{"compound": "CuGaGe", "space_group": "F-43m, cubic", "method": "r²SCAN+rVV10", "remark": "doubtful", "density of states within about 0.4 eV of the Fermi level [states/eV per atom]": 0.311}
{"compound": "PtPd4Cu3", "space_group": "Pmma", "system": "neutral Pt-on-Cu antisite (site 1 of 3), 32-atom cell, from the pure elements", "method": "hybrid DFT (HSE06)", "remark": "doubtful: it includes the strain energy of another functional's geometry", "defect formation energy [eV]": 0.25}
{"compound": "fergusonite lutetium niobate", "space_group": "C2/c, monoclinic", "system": "Sr_Lu defect, 1/4 substitution", "method": "r²SCAN+D3(BJ)", "net spin moment of the cell [μB]": 1, "largest spin moment on one atom [μB]": 0.118}
{"compound": "HfAl3 (hafnium trialuminide)", "space_group": "Fmmm, orthorhombic", "method": "BEEF-vdW", "density of states within about 0.4 eV of the Fermi level [states/eV per atom]": 0.354}
{"compound": "Yb2SnGe2", "space_group": "P4/mbm", "system": "Zn substituting for Ge, 1 in 12", "method": "SevenNet-l3i5 (machine-learned potential)", "substitution energy [eV]": 0.37}
{"compound": "Al4ZrSiO10", "space_group": "Amm2, orthorhombic", "method": "DFT (PBEsol)", "volume [Å³/atom]": 10.2}
{"compound": "In5Ga2N7", "space_group": "I-4m2", "method": "DFT (PBEsol)", "energy of formation [eV/atom]": -0.12}
{"compound": "Zr4NbZn3", "space_group": "P4/mmm, tetragonal", "method": "SevenNet-0 (machine-learned potential)", "remark": "doubtful: it relaxed to a cell whose proportions differ from the given one's by over 8%", "shear modulus (Hill average) [GPa]": 10.63, "Young's modulus (Hill average) [GPa]": 30.79, "elastic constant C11 [GPa]": 105.2, "elastic constant C12 [GPa]": 98.79, "elastic constant C13 [GPa]": 94.41, "elastic constant C33 [GPa]": 101.4}
{"compound": "InGa6Sb7", "space_group": "P1", "system": "neutral Ga vacancy (site 3 of 6), 28-atom cell", "method": "DFT (r2SCAN)", "calculated widest gap near the Fermi level [eV]": 0.280, "calculated gap between filled and empty levels [eV]": 0.000}
{"compound": "CdHfF6", "space_group": "Fm-3m", "system": "(001) surface, 12.6 Å film", "method": "hybrid DFT (HSE06)", "calculated smallest direct gap [eV]": 7.421}
{"compound": "Pd10Au2SbAs", "space_group": "I4/mmm, tetragonal", "method": "DFT (r2SCAN)", "energy of formation [eV/atom]": -0.26}
{"compound": "In3Ga4Sb7", "space_group": "P1", "system": "neutral Sb vacancy (site 3 of 7), 28-atom cell, from the pure elements", "method": "optPBE-vdW", "remark": "doubtful: it includes the strain energy of another functional's geometry", "defect formation energy [eV]": 1.16}
{"compound": "CoPt2", "space_group": "I4/mmm", "system": "(110) surface, 7.6 Å film", "method": "GAM", "work function [eV]": 4.96}
{"compound": "NbV3S8", "space_group": "Imm2, orthorhombic", "method": "r²SCAN+D3(BJ)", "energy of formation [eV/atom]": -1.15}
{"compound": "CsCrSe2(11-20) slab", "space_group": "R-3m, rhombohedral", "system": "t_film = 5.8 Å", "method": "hybrid DFT (HSE06)", "remark": "doubtful: it includes the strain energy of another functional's geometry", "surface energy [J/m2]": 0.39}
{"compound": "Hf2Ni3CuAl2", "space_group": "P3m1, trigonal", "method": "DFT (PBEsol)", "energy of formation [eV/atom]": -0.59}